First-principles data

| Crystal | Space group | Case | Functional | Result |
|---|---|---|---|---|
| Y₃ScO₆ | Ia3̄ | - | DFT-r2SCAN | density 4.78 g/cm^3; decomposition energy ΔE_d (compound minus competing phases) 29 meV/atom; cohesive energy 7.18 eV per atom |
| Sc₂Mg₇ | R3m | Hᵢ center | DFT-r2SCAN | H-induced change in net cell magnetic moment (one atom added) 0.00 μ_B |
| K₈Tl₃Nb₂O₆F₉ | I4/mmm | - | a fit to the RPA's screening (on r²SCAN's bands) | screening parameter μ 1.28 Å⁻¹ |
| YCuO₂ | C2/m | - | r²SCAN+U | E_f -2.64 eV per atom |